DFT results

hexagonal Mg₃CuAl₃Ge₂ [P-62m, hexagonal] by r2SCAN -> lattice constant a 6.669 Å, lattice parameter c 4.014 Å, calculated density 3.895 g/cm3, mean nearest-neighbour distance 2.607 Å, average bond length from Mg to its 11 closest atoms 2.970 Å
Y5Zr3N8 [R-3m], neutral N vacancy (next to 3 Y and 3 Zr), 32-atom cell, from the pure elements by LDA (remark: doubtful: it includes the strain energy of another functional's geometry) -> defect formation energy 4.58 eV
NbPd8, (100) film, about 8 Å thick ({110} on the underlying cubic axes), with Ag for the outermost Pd by PBEsol -> work function Φ 4.51 eV
orthorhombic Ti₂GaSi₃ [Amm2, orthorhombic], (0 1 0) facet, 3.6 Å film by r2SCAN -> mean nearest-neighbour distance 2.454 Å, separation of the film's two opposite outermost atomic planes 4.788 Å, shortest interatomic distance d_min 2.331 Å
Pd8AuSn2 [C2/m], (001) surface, 12.1 Å film by HSE06 (remark: doubtful: it includes the strain energy of another functional's geometry) -> specific surface energy 1.34 J/m²
α-PbO2-type MgF₂, Mg-site Ag, 1 in 8 by r2SCAN -> total spin magnetic moment of the cell 0.999 μB, highest spin moment of any atom 0.649 μB
tetragonal Ti₂Pt₂InBi [I-42d, tetragonal], (1 1 0) facet, 6.6 Å film by HSE06 -> computed band gap 0.00 eV
cubic inverse perovskite Ca₃GeO by MACE-MPA-0+D3(BJ) (machine-learned potential) -> bulk modulus K 60 GPa
Sc2CuGa3 [P3m1], (11-20) surface, 6.3 Å film by PBEsol -> work function Φ 4.21 eV
hexagonal La₃CoAl₃Sn₂ [P-62m, hexagonal] by MACE-MPA-0 (machine-learned potential) -> lowest zone-center optical phonon frequency (negative if imaginary) 68.62 cm^-1
rhombohedral Sc₂Hf₂Ir₃ [R-3m, rhombohedral], Ir-site Ag (11-fold site), 1 in 21 by r2SCAN -> substitutional energy 2.75 eV
monoclinic Zr₂Se₃Te [Cc, monoclinic], ultrathin sheet, 1 layer by r2SCAN+D3(BJ) -> electron affinity 5.02 eV
rhombohedral Sc₂TeSe [R-3m, rhombohedral], neutral Te vacancy, 28-atom cell, from the pure elements by PBEsol -> defect formation energy 3.28 eV
MgTaGe, (001) film, about 14 Å thick (on the ordered crystal's own axes) by SOGGA -> computed band gap 0.00 eV
MgHg2Zn2Te5 [I-4m2], Al substituting for Mg, 1 in 5 by r2SCAN+SOC (remark: doubtful) -> substitutional energy 1.79 eV
ThCr2Si2-type BaRu₂As₂, (1 0 1) facet, 7.8 Å film by r2SCAN+rVV10 -> DOS within ~0.2 eV of E_F 0.786 states/eV per atom
orthorhombic K₂TeIBr₃ [Fmm2, orthorhombic] by PBEsol -> hole effective mass (harmonic mean over directions) 2.101 m_0, Hill-averaged shear modulus G_H 5.35 GPa, Young's modulus (Voigt–Reuss–Hill average) 13.73 GPa, maximum zone-centre vibrational frequency of the computational cell 163.8 cm^-1, formation energy referenced to the I4/mmm phases of K₂TeI₄ and K₂TeBr₄ 3.918 meV atom⁻¹, Poisson's ratio (Hill) 0.284
cubic Sr₂CoTaO₆ [Fm-3m, cubic], Sr-site Rb, 1 in 8 by PBEsol (remark: doubtful) -> highest spin moment of any atom 0.065 μB
orthorhombic MgAg₂TeSe₄ [Imma, orthorhombic], (1 1 0) facet, 13.9 Å film by v2-sregTM -> computed band gap 0.00 eV
orthorhombic Nb₁₂Ta₃Mo [Amm2, orthorhombic] by PET-OMAD-S (machine-learned potential) -> v_t (polycrystal) 1.601 km s⁻¹, θ_D from the mean sound velocity 208.7 K
hexagonal MgTi₂C [P6₃/mmc, hexagonal] by PET-OMAD-S (machine-learned potential) -> lowest zone-center optical phonon frequency (negative if imaginary) 50.77 cm^-1
HfCoNiIn [F-43m] by PBEsol+DMFT -> maximum dynamically screened moment of a d shell in the paramagnetic state 0.628 μB, largest equal-time local magnetic moment of any d shell 1.494 μB
BaAu2Ga2 [P4/nmm], Al substituting for Ga (4-fold site), 1 in 16 by r2SCAN+SOC -> DOS within ~0.4 eV of E_F 0.511 states/eV per atom
WTiO4 [P21], neutral Ti vacancy, 24-atom cell, from the pure elements by r2SCAN -> defect formation energy 4.35 eV
rhombohedral Y₂BiTe [R-3m, rhombohedral], (11-20) facet, 8.7 Å film by MACE-MPA-0 (machine-learned potential) -> specific surface energy 0.68 J/m²
Zn7S4Se3 [R3] by r2SCAN -> lattice constant a 10.30 Å, lattice parameter c 9.538 Å
tetragonal Rh₂AgZn₃ [P4/mmm, tetragonal], neutral Ag-on-Rh antisite defect, 24-atom cell, from the pure elements by r2SCAN -> defect formation energy 0.82 eV
tetragonal CaCoNiGe₂ [I-4m2, tetragonal], (1 0 0) facet, 4.0 Å film by PBEsol+DMFT -> maximum dynamically screened moment of a d shell in the paramagnetic state 0.597 μB, largest equal-time local magnetic moment of any d shell 1.479 μB, quasiparticle mass renormalisation 1.605
BaSrAl4O8 [P-31m], neutral Al vacancy, 42-atom cell by DD-r2SCANH -> computed E_LUMO − E_HOMO 2.976 eV, total spin magnetic moment of the cell 3 μB, highest spin moment of any atom 0.791 μB
tetragonal RuPt₄Pd [P4/mmm, tetragonal] by rev-vdW-DF2 (remark: doubtful: it includes the strain energy of another functional's geometry) -> ΔH_f -0.02 eV per atom
trigonal Y₃Al₄Ge₂ [P31m, trigonal], neutral Al-on-Ge antisite defect, 27-atom cell, from the pure elements by PBEsol -> defect formation energy 0.93 eV
Sc4H11F [Cm], neutral O interstitial, 32-atom cell, from the pure elements by r2SCAN+D3(BJ) -> defect formation energy -3.35 eV